Simulation summary

1. ordered GeTe0.25Se0.75, 2D form: vdW-DF-cx (remark: doubtful: it includes the strain energy of another functional's geometry) E_mix (reference: GeSe and GeTe sheets of the same type) 13.18 meV/atom